| Formula | Symmetry | Functional | Remark | Result |
|---|---|---|---|---|
| CrFe3Rh12 | P4/mmm, No. 123 | r2SCAN | - | saturation magnetisation μ_0M_s 0.58 T; spin polarisation P(E_F) -22 % |
| Cu2OsBr6 | R-3 | HSE06 | - | calculated E_gap 0.94 eV |
| Ti3NbFe | C2/m | r2SCAN | metallic, and in good metals electrons carry most of the heat | K/μ 2.82; compressional wave velocity 5.48 km s⁻¹; transverse speed of sound 2.69 km s⁻¹; Debye sound velocity v_D 3.02 km s⁻¹; Debye temperature θ_D 359 K; amorphous limit of the lattice thermal conductivity 0.96 W m⁻¹ K⁻¹ |
| ScZr2Rh9 | P4/mmm | r2SCAN | - | plasma frequency 5.63 eV; root mean square (RMS) electron velocity on the Fermi surface 4.60 ×10⁵ m/s; λ × ρ_0 7.78 ×10⁻¹⁶ Ω m²; min. plasma freq. 5.42 eV; ħω_p (max) 5.73 eV; resistivity × MFP along the best axis 7.42 ×10⁻¹⁶ Ω m² |